Computed values

Compound & Space group & Case & Method & Remark & Result \\
\hline
In2AlP2As & P3m1 & - & AM05 & - & electron effective mass 0.06 m0 \\
CdInAlO4 & - & freestanding sheet & DFT-PBE & doubtful & ionization potential (IP) 4.82 eV \\
orthorhombic In4Al2P3As3 & Pmm2, No. 25 & (001) in-plane biaxial strain of -1% & DFT-PBE & - & strain energy Es 1.403 meV atom⁻¹; ⟨σ∥⟩ (tension positive) -0.906 GPa \\
CdHgCl4 & C2/m & - & PBE+D3(BJ) & - & low-frequency dielectric constant 8.3 \\
monoclinic Mg2Zn3CdO6 & Cm, No. 8 & -3% [010] uniaxial strain & DFT-PBEsol & - & lattice parameter along the a axis 12.16 Å; b 3.203 Å; c-axis lattice parameter 7.889 Å; ρ 5.055 g/cm3; mean NN distance 1.980 Å; shortest Cd nearest-neighbour distance 2.152 Å \\
trigonal Ge2SbInS5 & P3m1, No. 156 & - & r2SCAN+rVV10 & - & lattice parameter along the a axis 3.796 Å; c-axis lattice parameter 31.93 Å; ρ 4.519 g/cm3; mean NN distance 2.578 Å \\
monoclinic SnSi7C8 & Cm, No. 8 & (001) in-plane biaxial strain of +1% & DFT-PBEsol & - & direction-averaged hole mass mh (harmonic mean) 0.661 m0; strain energy Es 3.392 meV atom⁻¹; ⟨σ∥⟩ (tension positive) 4.978 GPa \\
orthorhombic Si2CGe & Pmm2, No. 25 & strained +2.25% in shear between [100] and [001] & DFT-PBE & - & calculated energy band gap 0.00 eV \\